The (10-10) surface of Ti2ZnAl3 (P63/mmc) (8.9 Å film) was studied in r2SCAN+rVV10, where its density of states within about 0.2 eV of the Fermi energy equals 0.796 states/eV per atom. Ca2PtO4 (Pbam) was studied in PBEsol, where its V/N equals 12 Å³ per atom.